{"compound": "m-hafnium oxide", "system": "Hf-site Os (Os_Hf), total magnetic moment 1 μB for q = -1 and 0 μB for q = -2", "method": "hybrid DFT (HSE06)", "remark": "such energies were too low in their lab check", "vertical emission energy if radiative (electron capture at charge -1) [eV]": 0.11, "vertical photoionization energy (electron release from charge -2) [eV]": 2.26}
{"compound": "diamond cubic Si", "space_group": "Fd-3m", "system": "interstitial Cu, net spin 0 μB at charge +1 and 1 μB at charge 0", "method": "hybrid DFT (HSE06)", "remark": "depends on the cell's size; such energies were too low in their lab check", "vertical emission energy if radiative (electron capture at charge +1) [eV]": 0.09, "vertical photoionization energy (electron release from charge 0) [eV]": 0.11, "vertical emission energy if radiative (hole capture at charge 0) [eV]": 1.03, "vertical photoionization energy (hole release from charge +1) [eV]": 1.05}